Computed values

Ba₃Sb₂P in P6̄2m, temperature: 600, carriers: electrons, doping: 19; r2SCAN; AMSET n-type PF_best/PF_worst at 600 K and the optimal doping for the best axis 198.6; ZT at optimal n-type doping (T = 600 K, assumed κL) 0.59; electron deformation potential 2.8 eV; electronic dielectric constant supplied to AMSET 8.2; relative permittivity εr (static, AMSET input) 13.3; effective PO phonon energy ħω_PO 19 meV
BiIrS in P2₁3, temperature: 600, carriers: electrons, doping: 19; r2SCAN; AMSET n-type PF_best/PF_worst at 600 K and the optimal doping for the best axis 1.0; ZT at optimal n-type doping (T = 600 K, assumed κL) 1.59; electron deformation potential 4.5 eV; electronic dielectric constant supplied to AMSET 19.2